Crystal  Symmetry  Theory  Result  experiment
Cu3AsS4  P-43m  r²SCAN  length of lattice vector a 5.259 Å; density ρ 4.496 g cm⁻³; average nearest-neighbor distance ⟨d_NN⟩ 2.274 Å; minimum first-shell coordination distance d_min of S 2.270 Å; longest S bond length in the first coordination shell 2.298 Å  Cu3AsS4 (enargite, Pmn21): density = 4.463 g/cm³ (299 K)
rhombohedral NbZrCN  R3m  HSE  DOS near E_F (about ±0.2 eV) 0.282 states/eV per atom; average electron speed at the Fermi level 7.590 10⁵ m/s  -
rhombohedral CaHgI2  R-3m  r²SCAN  length of lattice vector a 4.473 Å; unit-cell parameter c 30.05 Å; density ρ 4.730 g cm⁻³; average nearest-neighbor distance ⟨d_NN⟩ 3.387 Å; minimum first-shell coordination distance d_min of Ca 3.139 Å; longest Ca bond length in the first coordination shell 3.139 Å  -
hexagonal Nb4ZnSnC2  P-6m2  HSEsol  DOS near E_F (about ±0.2 eV) 0.375 states/eV per atom  -